Simulation summary

| formula | symmetry | system | functional | strain normal to the (0001) plane [%] |
|---|---|---|---|---|
| ordered MoS₁.₇₅Se₀.₂₅ | P3m1 | (0001) plane strained biaxially by -4.5% | PBE+D3(BJ) | 1.688 |
| ordered Ge₀.₇Si₀.₃ | R3m | (0001) plane strained biaxially by +1.5% | DFT-PBEsol | -0.584 |
| CoAg₂Cu₂ | R3m | (0001) plane strained biaxially by +0.5% | DFT-PBEsol | -0.408 |
| Cd6S5Te | P3m1 | -0.75% biaxial strain in the (0001) plane | DFT-PBEsol | 0.688 |
| In₂Ga₂P₃As | R3m | (0001) plane strained biaxially by -3% | DFT-PBEsol | 1.673 |
| Hf3Zr2N5 | R-3m | +2% biaxial strain in the (0001) plane | DFT-PBE | -1.652 |
| ScIn2GaO6 | R3 | +1.5% biaxial strain in the (0001) plane | DFT-PBEsol | -1.449 |
| graphite (C) | P6₃/mmc | (0001) plane strained biaxially by -0.8% | rev-vdW-DF2 | -0.163 |
| Hf₂NbO₆ | P3̄m1 | (0001) plane strained biaxially by -1.5% | DFT (r2SCAN) | 1.960 |
| ordered Sn₀.₂₅Si₀.₂₅Ge₀.₅ | R3̄m | (0001) plane strained biaxially by +1.5% | DFT-PBE | -0.818 |
| RbLaAsCl | R3m | (0001) plane strained biaxially by -0.5% | DFT-PBEsol | 0.447 |
| ordered W₀.₅Mo₀.₅S₂ | R3m | (0001) plane strained biaxially by +2.4% | PBE+D3(BJ) | -1.210 |
| Mo4SSe3Te4 | P3m1 | +1.6% biaxial strain in the (0001) plane | PBE+D3(BJ) | -0.661 |
| TiSnS₃Se | P3m1 | (0001) plane strained biaxially by +2.4% | PBE+D3(BJ) | -1.792 |
| ordered Hg₀.₅Zn₀.₅Te | R3m | (0001) plane strained biaxially by +2.4% | DFT-PBEsol | -1.716 |
| ordered TiSi₀.₅Ge₀.₅ | P6̄m2 | (0001) plane strained biaxially by -0.8% | DFT-PBEsol | 0.895 |
| Cd₂AsBr | P3m1 | (0001) plane strained biaxially by +1% | DFT-PBEsol | -0.854 |
| CdZnTe2 | R3m | -3.6% biaxial strain in the (0001) plane | DFT-PBE | 2.483 |
| ordered MoSe₀.₅Te₁.₅ | P3m1 | (0001) plane strained biaxially by -0.5% | rev-vdW-DF2 | 0.280 |
| Ga₄TeSeS₂ | P3m1 | (0001) plane strained biaxially by -1.2% | PBE+D3(BJ) | 0.795 |
| Al₃P₂As | P3m1 | (0001) plane strained biaxially by -2.4% | DFT-PBEsol | 1.382 |
| InGa₃B₄O₁₂ | R32 | (0001) plane strained biaxially by -0.8% | DFT-PBE | 0.638 |
| ordered Hf₀.₄Zr₀.₆N | R3̄m | (0001) plane strained biaxially by -1.5% | DFT-PBE | 1.279 |
| Ge₃BiGaTe₆ | R3m | (0001) plane strained biaxially by +2.4% | rev-vdW-DF2 | -2.949 |